First-principles data

| Crystal | System | Theory | Remark | Result |
|---|---|---|---|---|
| an O vacancy near the interface of SiO2 on the polar faces of 4H-SiC (model 3) | 0.6 Å into the amorphous SiO2 from interface 2, the C face, (000-1), of 4H-SiC against SiO2, total charge 0, reaction: Si-C + H2 → Si-H + H-C | HSE06 | one path at one site in one model; may include a change elsewhere in the stack; not checked against measurements | energy of the initial state relative to the neutral site alone and H2 in the gas 0.13 eV; energy of the transition state relative to the neutral site alone and H2 in the gas 2.91 eV; energy of the final state relative to the neutral site alone and H2 in the gas 0.54 eV |
| an O vacancy near the interface of amorphous SiO2 on rutile SnO2(101) | 1.9 Å into the rutile SnO2 from interface 1, total charge 0, reaction: the O vacancy + H2 → 2 H on its cations | r2SCAN | one path at one site in one model; the H2 is bound to the site; not checked against measurements | energy of the initial state relative to the neutral site alone and H2 in the gas 1.34 eV; energy of the transition state relative to the neutral site alone and H2 in the gas 1.46 eV; energy of the final state relative to the neutral site alone and H2 in the gas -0.02 eV |
| normal Si-O bond at the orthorhombic Hf0.5Zr0.5O2(100)/amorphous SiO2 interface | 0.1 Å into the amorphous SiO2 from interface 2, total charge 0, reaction: among the atoms of Si-O + H2, a step that breaks Si-O and H-H and forms Zr-O, Si-H and O-H | HISS | one path at one site in one model; not checked against measurements | energy of the initial state relative to the neutral site alone and H2 in the gas -0.03 eV; energy of the final state relative to the neutral site alone and H2 in the gas 1.82 eV |
| an O vacancy near the interface of La-doped HfO2/SiO2 on Si(001) | 4.8 Å into the amorphous HfO2 from interface 2, the first interface of SiO2 with HfO2, total charge 0, reaction: the O vacancy + H2 → 2 H on its cations | RPBE | one path at one site in one model; the reactants have a lower arrangement; not checked against measurements | energy of the initial state relative to the neutral site alone and H2 in the gas 0.45 eV |